Relaxed structures from a DFT study of O on P's site at the perfect screw dislocation in InP (F-43m)

They can include metastable forms and reference structures, such as a clean host or a free molecule. Learned potentials proposed many of the starting structures, and made any amorphous part.

The defect in the dipole's cell (In288OP287, charge -1), relaxed in r2SCAN:
576
Lattice="22.1075 -20.4519 2.0873 21.4886 20.4519 -2.0897 0 0 16.707" pbc="T T T"
In 31.329 10.628 -1.034
P 14.391 9.752 -0.76
P 28.914 9.796 -0.844
In 14.389 7.192 -0.698
P 19.26 6.372 -0.558
In 21.669 7.242 -0.557
P 21.66 9.799 -0.573
In 16.805 10.601 -0.612
In 24.07 10.667 -0.634
In 26.47 14.095 -0.644
P 16.798 13.155 -0.536
P 24.059 13.226 -0.53
In 19.2 14.029 -0.464
P 19.162 16.582 -0.259
In 21.559 17.465 -0.271
P 39.921 -0.482 0.147
In 35.011 0.202 0.147
In 42.313 0.409 0.096
In 6.003 0.501 0.131
P 21.438 20.009 0.054
In 31.437 0.454 0.248
In 14.699 -3.075 0.403
P 5.914 3.043 0.426
In 29.158 -2.919 0.45
In 37.368 3.709 0.486
P 12.347 -4.049 0.737
P 34.96 2.785 0.662
In 8.323 3.863 0.68
In 12.288 -6.569 0.819
P 8.333 6.432 0.779
P 31.643 -7.175 0.856
In 32.566 7.212 0.9
P 10.754 9.807 1.014
P 32.558 9.779 1.02
In 30.161 3.895 1.124
In 10.75 7.239 1.124
P 9.841 -7.261 1.183
P 30.132 6.443 1.151
In 34.019 -6.275 1.279
In 13.161 10.662 1.279
In 27.708 10.681 1.276
P 33.947 -3.688 1.395
P 13.23 2.894 1.367
P 15.622 6.34 1.412
In 25.3 7.265 1.422
P 25.293 9.826 1.437
P 27.705 13.248 1.404
P 11.146 -0.612 1.519
P 27.76 3.004 1.514
P 22.886 6.402 1.532
In 18.034 7.203 1.516
P 18.029 9.759 1.48
In 20.437 10.63 1.521
In 15.569 14.021 1.54
In 7.339 -2.881 1.575
In 15.629 3.782 1.563
P 20.426 13.186 1.608
In 22.83 14.06 1.581
P 4.945 -3.795 1.66
P 20.5 2.966 1.695
In 22.905 3.844 1.657
In 36.385 -3.033 1.781
In 27.745 0.436 1.792
P 22.79 16.613 1.782
P 25.356 -0.415 1.959
In 13.458 0.385 1.99
In 20.593 0.42 2.003
P 18.199 -0.466 2.081
In 2.338 0.45 2.127
P 7.227 -0.358 2.189
In 38.619 0.366 2.246
P 36.191 -0.511 2.3
P 20.792 -17.489 2.433
In 23.195 -16.603 2.43
P 23.107 -3.834 2.359
In 18.285 -3.015 2.364
In 25.51 -2.943 2.401
P 20.736 -7.269 2.549
P 15.886 -3.893 2.516
P 38.636 2.92 2.538
In 4.709 3.881 2.531
P 23.181 -14.046 2.572
In 18.317 -13.278 2.618
In 25.589 -13.171 2.646
In 20.738 -9.829 2.612
In 23.146 -6.388 2.551
P 15.908 -14.165 2.726
P 18.329 -10.711 2.67
P 25.595 -10.61 2.666
P 28.009 -7.168 2.708
In 15.898 -6.45 2.662
P 30.432 -3.734 2.673
In 11.037 -3.019 2.698
In 28.004 -9.724 2.807
P 9.55 3.127 2.837
In 33.769 3.777 2.814
In 13.491 -9.864 2.887
P 13.494 -7.306 2.922
In 30.427 -6.298 2.902
P 33.789 6.348 2.946
In 31.246 0.625 3.045
In 9.478 0.59 3.093
In 31.343 10.664 3.144
P 31.322 3.165 3.248
In 8.633 -6.337 3.316
P 11.987 6.355 3.26
In 28.916 7.287 3.276
P 28.918 9.846 3.345
P 35.251 -7.22 3.373
In 11.987 3.783 3.38
P 14.39 9.77 3.383
P 8.665 -3.76 3.524
P 26.509 6.431 3.504
In 14.397 7.208 3.464
In 24.068 10.661 3.543
In 26.468 14.085 3.531
In 32.75 -2.899 3.579
In 26.529 3.871 3.59
P 19.251 6.357 3.619
In 21.662 7.233 3.619
P 21.657 9.792 3.604
In 16.806 10.609 3.555
P 16.799 13.164 3.621
P 24.057 13.219 3.645
P 16.854 2.924 3.7
In 19.204 14.034 3.704
P 37.638 -3.882 3.842
In 3.701 -2.957 3.799
P 24.121 3.009 3.757
In 19.266 3.799 3.761
In 40.036 -3.012 3.93
P 28.972 -0.333 3.931
P 19.168 16.588 3.899
In 21.565 17.469 3.899
In 24.18 0.462 4.03
P 21.804 -0.442 4.101
In 16.897 0.386 4.111
P 14.457 -0.483 4.237
P 3.52 -0.421 4.192
P 21.446 20.015 4.221
P 39.902 -0.471 4.284
In 42.309 0.409 4.255
In 5.893 0.455 4.263
In 21.897 -2.986 4.425
P 24.415 -17.451 4.501
In 19.555 -16.655 4.54
P 19.499 -3.872 4.462
P 26.736 -3.772 4.548
In 34.996 0.341 4.509
In 19.528 -6.426 4.634
In 14.636 -3.029 4.579
In 29.127 -2.835 4.623
P 5.938 3.019 4.602
P 19.55 -14.095 4.691
P 26.805 -14.014 4.74
In 21.958 -13.214 4.666
P 21.96 -10.653 4.704
In 24.371 -9.774 4.74
P 17.124 -7.302 4.734
P 24.369 -7.214 4.663
In 37.421 3.768 4.669
In 14.715 -13.283 4.844
In 17.126 -9.859 4.772
In 26.781 -6.329 4.764
P 32.612 -0.541 4.8
P 35.016 2.904 4.834
In 29.213 -13.151 4.922
P 14.722 -10.727 4.931
P 29.221 -10.594 4.912
P 12.196 -3.775 4.888
In 8.322 3.969 4.899
P 31.652 -7.21 5.034
In 12.237 -6.371 4.989
P 8.318 6.502 4.968
In 32.567 7.222 5.077
In 31.643 -9.769 5.151
P 10.76 9.798 5.19
P 32.56 9.788 5.194
In 30.101 3.951 5.346
In 10.757 7.238 5.296
P 9.84 -7.218 5.365
P 30.124 6.49 5.359
In 34.061 -6.397 5.478
In 13.182 10.606 5.46
In 27.698 10.682 5.47
P 34.021 -3.847 5.649
P 13.211 2.834 5.58
P 15.609 6.325 5.584
In 25.292 7.27 5.607
P 18.024 9.755 5.65
P 25.285 9.828 5.62
P 27.687 13.241 5.594
In 7.362 -2.924 5.728
P 27.718 3.058 5.7
P 22.882 6.405 5.713
In 18.024 7.195 5.691
In 20.434 10.631 5.696
In 15.589 14.006 5.714
P 4.952 -3.81 5.832
In 15.614 3.758 5.751
In 22.902 3.85 5.835
P 20.426 13.189 5.78
In 22.834 14.065 5.757
P 20.499 2.967 5.871
In 36.424 -3.029 5.954
In 27.727 0.505 5.977
In 9.448 0.555 6.048
P 22.801 16.622 5.953
In 20.584 0.419 6.15
P 18.198 -0.476 6.181
P 25.353 -0.394 6.154
P 7.109 -0.416 6.316
In 2.352 0.451 6.327
In 13.352 0.35 6.425
In 38.697 0.373 6.431
P 23.106 -3.825 6.548
In 18.273 -3.02 6.526
P 36.305 -0.511 6.504
P 20.786 -17.49 6.605
In 23.19 -16.61 6.602
P 15.876 -3.905 6.649
In 25.505 -2.925 6.587
P 23.183 -14.05 6.746
P 20.738 -7.259 6.735
In 23.147 -6.38 6.734
P 38.659 2.926 6.716
In 4.707 3.877 6.681
In 18.335 -13.253 6.799
In 25.59 -13.169 6.823
P 25.594 -10.61 6.84
In 20.745 -9.817 6.794
In 15.899 -6.46 6.821
P 30.452 -3.751 6.816
P 15.928 -14.12 6.914
P 18.337 -10.691 6.856
P 28.017 -7.18 6.878
In 13.492 -9.859 7.023
In 28.008 -9.741 6.977
P 13.486 -7.301 7.019
P 9.538 2.993 6.968
In 33.796 3.776 6.976
In 30.439 -6.313 7.068
In 11.041 -3.127 7.131
In 31.373 0.405 7.101
P 33.783 6.345 7.125
P 31.374 2.966 7.289
In 31.334 10.639 7.328
P 11.97 6.349 7.437
In 8.612 -6.357 7.511
In 11.938 3.784 7.535
In 28.909 7.287 7.487
P 28.909 9.839 7.541
P 35.293 -7.297 7.565
P 11.145 -0.61 7.61
In 14.392 7.182 7.645
P 14.394 9.74 7.574
P 8.614 -3.797 7.74
In 32.78 -2.956 7.75
P 26.498 6.441 7.696
In 16.806 10.595 7.732
In 24.068 10.671 7.727
In 26.468 14.096 7.72
In 26.502 3.887 7.79
P 19.258 6.376 7.797
In 21.668 7.246 7.801
P 21.656 9.804 7.784
P 16.806 13.15 7.8
P 24.055 13.231 7.828
P 16.886 2.938 7.882
P 24.104 3.009 7.943
In 19.286 3.823 7.94
In 19.207 14.029 7.882
P 37.678 -3.898 8.005
In 3.714 -2.943 7.97
P 29.036 -0.394 8.012
In 40.066 -3.016 8.102
P 19.181 16.582 8.078
In 21.575 17.468 8.075
In 24.154 0.46 8.222
P 21.763 -0.431 8.286
In 17.103 0.409 8.285
P 14.769 -0.529 8.39
P 3.601 -0.403 8.375
In 42.342 0.416 8.429
P 21.454 20.013 8.396
P 39.959 -0.476 8.463
In 6.003 0.497 8.48
P 19.48 -3.86 8.639
In 21.883 -2.976 8.606
P 24.411 -17.449 8.677
In 19.572 -16.647 8.723
P 26.745 -3.782 8.714
In 35.052 0.313 8.669
In 21.966 -13.211 8.841
P 24.375 -7.216 8.837
In 19.516 -6.417 8.813
In 14.701 -3.072 8.759
In 29.152 -2.897 8.787
P 5.911 3.038 8.779
In 37.423 3.76 8.841
P 19.561 -14.088 8.868
P 26.805 -14.017 8.916
P 21.968 -10.652 8.88
In 24.377 -9.774 8.918
P 17.107 -7.287 8.915
In 26.788 -6.339 8.933
In 14.708 -13.259 9.027
In 17.114 -9.848 8.953
P 32.683 -0.609 8.963
P 35.02 2.883 9.005
In 8.321 3.855 9.034
In 29.207 -13.142 9.13
P 14.698 -10.692 9.108
P 29.218 -10.591 9.098
P 12.35 -4.045 9.092
P 8.329 6.422 9.135
P 31.66 -7.23 9.205
In 12.292 -6.564 9.175
In 31.646 -9.786 9.328
In 32.568 7.199 9.261
P 10.755 9.786 9.376
P 32.557 9.767 9.377
P 9.845 -7.252 9.541
In 30.161 3.795 9.458
P 30.153 6.366 9.501
In 10.747 7.223 9.482
In 34.083 -6.469 9.648
In 13.181 10.585 9.648
P 13.228 2.896 9.723
In 27.706 10.684 9.665
P 34.102 -3.935 9.76
P 27.744 3.02 9.85
P 15.616 6.345 9.769
In 25.292 7.276 9.8
P 18.021 9.763 9.835
P 25.287 9.835 9.804
P 27.703 13.251 9.774
In 7.336 -2.881 9.932
P 11.143 -0.61 9.874
In 15.627 3.786 9.919
P 22.881 6.409 9.896
In 18.028 7.206 9.871
In 20.43 10.634 9.877
In 15.593 13.989 9.892
In 22.823 14.064 9.94
P 4.941 -3.794 10.019
In 22.902 3.852 10.028
P 20.417 13.191 9.966
In 36.473 -3.047 10.114
In 27.806 0.47 10.106
P 20.499 2.97 10.058
P 22.783 16.617 10.143
P 25.409 -0.404 10.302
In 13.455 0.386 10.346
P 18.202 -0.462 10.445
In 20.598 0.424 10.381
P 7.223 -0.358 10.544
In 2.35 0.453 10.475
P 36.383 -0.529 10.644
In 38.751 0.379 10.594
P 23.118 -3.824 10.715
In 18.285 -3.012 10.724
P 20.8 -17.484 10.787
In 23.2 -16.6 10.784
In 25.523 -2.934 10.76
P 23.183 -14.043 10.926
P 20.743 -7.258 10.904
In 23.152 -6.378 10.906
P 15.886 -3.893 10.873
P 38.66 2.929 10.896
In 4.712 3.882 10.885
In 18.337 -13.254 10.973
In 25.59 -13.171 10.998
P 18.338 -10.693 11.025
P 25.595 -10.611 11.019
In 20.747 -9.817 10.967
In 15.898 -6.451 11.018
P 30.491 -3.769 10.969
P 15.929 -14.126 11.081
P 28.017 -7.176 11.054
In 11.036 -3.019 11.053
In 13.49 -9.869 11.243
In 28.004 -9.73 11.156
In 30.443 -6.316 11.231
P 9.548 3.126 11.193
In 33.814 3.744 11.166
P 13.494 -7.31 11.277
P 33.786 6.316 11.306
In 31.455 0.342 11.37
In 9.473 0.59 11.448
P 31.401 2.907 11.478
In 31.339 10.645 11.502
P 11.984 6.352 11.622
In 28.954 7.203 11.646
In 8.632 -6.337 11.676
In 11.984 3.782 11.738
P 28.931 9.781 11.705
P 35.297 -7.32 11.761
In 32.9 -2.998 11.795
In 14.397 7.197 11.835
P 14.39 9.756 11.776
P 8.663 -3.76 11.881
P 26.521 6.414 11.864
In 16.805 10.603 11.919
In 24.058 10.665 11.906
In 26.461 14.091 11.892
In 26.547 3.855 11.962
P 19.243 6.361 11.975
In 21.652 7.238 11.979
P 21.648 9.796 11.961
P 16.796 13.157 11.995
P 24.05 13.223 12.004
P 16.849 2.926 12.056
P 24.138 3 12.114
In 19.262 3.803 12.119
In 19.199 14.033 12.069
P 37.698 -3.917 12.18
In 3.695 -2.953 12.158
P 29.072 -0.397 12.178
In 40.078 -3.019 12.28
P 19.163 16.586 12.277
In 21.558 17.471 12.266
In 24.248 0.451 12.4
P 21.85 -0.435 12.461
In 16.892 0.387 12.469
P 14.453 -0.486 12.592
P 39.974 -0.478 12.648
P 3.516 -0.417 12.551
In 42.36 0.415 12.616
In 5.89 0.458 12.621
P 21.45 20.015 12.602
P 19.507 -3.869 12.817
In 21.907 -2.982 12.783
In 35.072 0.244 12.766
P 24.418 -17.449 12.855
In 19.572 -16.642 12.901
P 26.778 -3.772 12.886
In 14.633 -3.033 12.935
In 29.201 -2.886 12.937
P 19.561 -14.084 13.047
In 21.967 -13.205 13.022
P 24.38 -7.209 13.014
In 19.529 -6.425 12.989
P 5.939 3.023 12.958
In 37.398 3.738 13.026
P 26.805 -14.012 13.094
P 21.967 -10.645 13.058
In 17.124 -9.862 13.128
In 24.379 -9.768 13.095
P 17.124 -7.303 13.09
In 26.795 -6.327 13.109
P 32.814 -0.821 13.07
In 14.712 -13.295 13.205
P 12.194 -3.783 13.242
P 35.006 2.828 13.198
In 29.213 -13.151 13.276
P 14.719 -10.737 13.288
P 29.22 -10.595 13.264
In 12.234 -6.38 13.344
In 8.322 3.974 13.254
P 8.318 6.508 13.324
P 31.655 -7.213 13.384
In 32.562 7.18 13.436
In 31.64 -9.77 13.504
P 32.553 9.752 13.548
P 10.755 9.811 13.551
P 9.837 -7.234 13.72
In 30.203 3.683 13.697
P 30.169 6.288 13.692
In 10.755 7.249 13.654
In 34.084 -6.482 13.843
In 13.172 10.621 13.847
In 27.701 10.664 13.81
P 34.113 -3.958 13.922
P 13.208 2.833 13.936
P 27.687 13.226 13.94
P 27.759 2.991 14.045
P 15.607 6.323 13.952
In 25.295 7.255 13.961
P 18.021 9.755 14.014
P 25.286 9.816 13.97
In 7.357 -2.923 14.084
In 15.611 3.756 14.11
P 22.882 6.399 14.062
In 18.021 7.196 14.05
In 20.429 10.632 14.055
P 20.422 13.19 14.143
In 15.578 14.003 14.085
In 22.828 14.068 14.115
P 4.946 -3.806 14.191
P 20.504 2.965 14.221
In 22.909 3.843 14.187
In 36.475 -3.089 14.284
In 27.913 0.446 14.315
P 22.796 16.623 14.317
In 9.444 0.557 14.404
P 18.205 -0.478 14.53
P 25.476 -0.396 14.507
In 20.595 0.416 14.495
P 7.106 -0.415 14.673
In 2.354 0.455 14.694
P 36.377 -0.564 14.788
In 13.347 0.348 14.779
In 38.741 0.362 14.775
P 23.131 -3.822 14.897
In 18.273 -3.023 14.878
In 25.539 -2.932 14.928
P 20.799 -17.485 14.964
In 23.199 -16.601 14.958
P 15.875 -3.91 15.003
In 4.71 3.885 15.036
P 23.192 -14.041 15.101
In 20.744 -9.818 15.147
P 20.743 -7.258 15.087
In 23.154 -6.379 15.084
P 38.651 2.911 15.073
In 18.328 -13.261 15.152
In 25.599 -13.157 15.177
P 18.335 -10.697 15.21
P 25.608 -10.596 15.194
P 28.044 -7.15 15.227
In 15.894 -6.467 15.175
P 30.502 -3.675 15.164
P 15.923 -14.143 15.27
In 28.023 -9.716 15.328
P 9.538 2.996 15.323
In 13.483 -9.878 15.38
P 13.481 -7.316 15.373
In 30.47 -6.251 15.409
In 33.765 3.731 15.353
In 11.038 -3.13 15.483
P 33.779 6.31 15.485
In 32.893 -2.748 15.815
P 31.397 2.828 15.793
P 11.97 6.355 15.791
In 28.929 7.231 15.776
In 8.609 -6.364 15.861
In 11.938 3.788 15.889
P 35.271 -7.278 15.981
P 11.142 -0.612 15.963
P 26.513 6.402 16.031
P 8.612 -3.802 16.091
In 26.537 3.841 16.145
P 16.887 2.933 16.233
In 3.708 -2.938 16.328
P 24.121 2.996 16.285
In 19.286 3.82 16.287
P 37.648 -3.904 16.401
O 33.139 -0.721 16.43
In 40.037 -3.022 16.476
P 29.051 -0.43 16.476
In 24.185 0.445 16.54
P 21.783 -0.436 16.623
In 17.102 0.404 16.63
P 14.768 -0.533 16.738
P 3.601 -0.399 16.738
In 21.89 -2.981 16.95
P 24.415 -17.444 17.034
P 19.484 -3.864 16.988
In 19.562 -16.651 17.077
P 26.751 -3.796 17.071
P 19.556 -14.094 17.221
In 21.963 -13.214 17.194
P 21.966 -10.655 17.233
P 24.375 -7.221 17.19
In 19.515 -6.421 17.165
P 26.811 -14.007 17.272
In 17.109 -9.857 17.306
In 24.376 -9.778 17.27
P 17.105 -7.294 17.268
In 26.788 -6.348 17.282
In 14.698 -13.278 17.38
In 29.212 -13.124 17.484
P 14.694 -10.708 17.463
P 29.224 -10.568 17.453
In 31.648 -9.743 17.682
